{"formula": "Au(SO2)(AsF6)", "sg": "P21/c", "xc": "G0W0 from r2SCAN, before the exciton", "calculated G0W0 band gap without excitonic effects [eV]": 4.69}
{"formula": "InRhO3", "sg": "Pnma", "xc": "G0W0 from r2SCAN, before the exciton", "calculated G0W0 band gap without excitonic effects [eV]": 1.47}
{"formula": "Sc6WO12 (scandium tungsten oxide)", "sg": "R-3", "xc": "G0W0 from r2SCAN, before the exciton", "calculated G0W0 band gap without excitonic effects [eV]": 5.16}
{"formula": "Ba3Mo2O9", "sg": "R-3c", "xc": "G0W0 from r2SCAN, before the exciton", "calculated G0W0 band gap without excitonic effects [eV]": 4.78}